Within r2SCAN meta-GGA, HfTiFe$_{2}$Co$_{2}$Al$_{2}$ (P$\bar{4}$m2) is found to have an electric field gradient V$_{zz}$ at Hf of -0.016 ×10²¹ V/m², an asymmetry parameter of the electric field gradient at Hf of 0.00, a Hf NQCC (absolute value) of 1.32 MHz, a position of the highest-frequency peak in the hafnium NQR spectrum of 0.282 MHz, an electric field gradient V$_{zz}$ at Ti of 0.11 ×10²¹ V/m² and an asymmetry parameter of the electric field gradient at Ti of 0.00.
La$_{3}$Mg$_{2}$Ag$_{3}$ (P6$_{3}$/mcm) was studied in r2SCAN meta-GGA, where its electric field gradient V$_{zz}$ at La equals 5.06 ×10²¹ V/m², its asymmetry parameter of the electric field gradient at La equals 0.80, its La NQCC (absolute value) equals 25.2 MHz, its position of the highest-frequency peak in the lanthanum NQR spectrum equals 5.03 MHz, its electric field gradient V$_{zz}$ at Mg equals 0.09 ×10²¹ V/m² and its asymmetry parameter of the electric field gradient at Mg equals 0.00.